DFT results

- Al₃BiAsSb(112̄0) slab (P3m1, No. 156), 8.6 Å thick layer: DFT-r2SCAN ionization potential 4.98 eV
- SnSSe(1 1 0) slab (I4₁md, No. 109), 10.6 Å thick layer: DFT-PBEsol ionization potential 5.79 eV
- ordered Zr₀.₅Ti₀.₅O₂(0 0 1) slab (P2/c, No. 13), 10.2 Å thick layer: WC ionization potential 6.11 eV
- Sc₃InAlN₅(1 1 0) slab (I4mm, No. 107), 8.9 Å thick layer: DFT-PBE ionization potential 3.82 eV
- Pt₃SSe₅, nitrogen-for-sulfur substitution in a sheet, sublattice concentration 1/4: DFT (LDA) (remark: doubtful) ionization potential 5.82 eV
- In₅P₂As₂Sb(1 0 0) slab (I4̄m2, No. 119), 8.6 Å thick layer: DFT-PBE ionization potential 4.67 eV
- CaMg2Sb2 (P-3m1), (0001) surface, 22.4 Å film: DFT-r2SCAN ionization potential 3.98 eV
- scandia(0001) slab (R3̄c, No. 167), 7.1 Å thick layer: DFT-PBE ionization potential 8.34 eV
- ordered CdSe₀.₅Te₀.₅(112̄0) slab (R3m, No. 160), 6.7 Å thick layer: DFT-PBE ionization potential 5.37 eV
- ordered W₀.₅Mo₀.₅S₂, ultrathin sheet: DFT-PBEsol ionization potential 5.85 eV
- CdCl2-type cadmium bromide (R3̄m, No. 166), ultrathin sheet, 1L nanosheet: DFT (LDA) ionization potential 7.24 eV
- BiSbTe₃ (R3m, No. 160), ultrathin sheet, 1L nanosheet: r2SCAN+D4 (remark: doubtful) ionization potential 5.27 eV